First-principles data

SevenNet-0 (machine-learned potential) gives Mn7Pt (P4/mmm) (remark: not the ground state) a lowest optical phonon frequency at Γ (imaginary shown as negative) of 49.93 cm⁻¹.
PET-MAD-S 1.6 (machine-learned potential) predicts that Hf2Ti2BiSb (I4mm) has a lowest optical phonon frequency at Γ (imaginary shown as negative) of 57.91 cm⁻¹.
PET-OMat-S (machine-learned potential) predicts that ordered CsMgZn$_3$As$_{1.5}$P$_{1.5}$ (No. 42) (Fmm2 order with 57% unlike pairs) has a lowest optical phonon frequency at Γ (imaginary shown as negative) of 32.52 cm⁻¹.
PBEsol gives Be$_2$CdS$_2$Se (No. 160) a lowest optical phonon frequency at Γ (imaginary shown as negative) of 56.59 cm⁻¹.
SevenNet-l3i5 (machine-learned potential) gives CdZrF6 (P-31c) a lowest optical phonon frequency at Γ (imaginary shown as negative) of 54.79 cm⁻¹.
SevenNet-l3i5 (machine-learned potential) gives HgGeTeO$_6$ (No. 149) a lowest optical phonon frequency at Γ (imaginary shown as negative) of 79.56 cm⁻¹.
MACE-MPA-0 (machine-learned potential) gives ordered Mo$_{0.5}$W$_{0.5}$RuNi$_2$Si$_5$ (No. 5) a lowest optical phonon frequency at Γ (imaginary shown as negative) of 74.88 cm⁻¹.
PET-OMat-S (machine-learned potential) predicts that L10 PdMn (No. 123) (remark: not the ground state) has a lowest optical phonon frequency at Γ (imaginary shown as negative) of 183.8 cm⁻¹.
PBEsol gives YNa$_2$KCl$_6$ (No. 146) a lowest optical phonon frequency at Γ (imaginary shown as negative) of 62.24 cm⁻¹.
r²SCAN+D3(BJ) gives C$_2$H$_6$Zn (No. 14) (at 6 GPa) a lowest optical phonon frequency at Γ (imaginary shown as negative) of 74.48 cm⁻¹.
PET-OMat-S (machine-learned potential) gives MoHfZr$_4$N$_6$ (No. 12) a lowest optical phonon frequency at Γ (imaginary shown as negative) of 91.67 cm⁻¹.
r²SCAN gives α-NbO$_2$ (No. 88) (+2.4% shear strain between [001] and [110]) a lowest optical phonon frequency at Γ (imaginary shown as negative) of 72.12 cm⁻¹.
SevenNet-0 (machine-learned potential) gives CuSe$_2$F (No. 20) (remark: doubtful: it relaxed to a cell whose proportions differ from the given one's by over 8%) a lowest optical phonon frequency at Γ (imaginary shown as negative) of -49.06 cm⁻¹.
HSE06 gives Pd$_4$Lu (No. 87) a lowest optical phonon frequency at Γ (imaginary shown as negative) of 103.2 cm⁻¹.
r²SCAN predicts that ordered Hf$_{0.5}$Zr$_{0.5}$TiNiRu (No. 115) has a lowest optical phonon frequency at Γ (imaginary shown as negative) of 68.41 cm⁻¹.
PBEsol predicts that SnCuAu$_2$ (No. 160) has a lowest optical phonon frequency at Γ (imaginary shown as negative) of 80.21 cm⁻¹.